Computed values

Compound; Space group; Case; Method; Result
CO2; P42/mnm, no. 136; -; vdW-DF3-opt1; theoretical lowest direct bandgap 6.975 eV
U4Te3O4; I4/mmm, no. 139; -; PBEsol+U; net magnetization 0.91 μB/atom
BaFeCoP2; F222; -; SevenNet-l3i5 (machine-learned potential); ΔEf -0.87 eV atom⁻¹
Mo2RhNi; Pmmn, no. 59; +2.25% biaxial strain in the (001) plane; MACE-MPA-0 (machine-learned potential); "strain energy 19.90 meV atom⁻¹; mean in-plane normal stress in the tension-positive convention 9.598 GPa"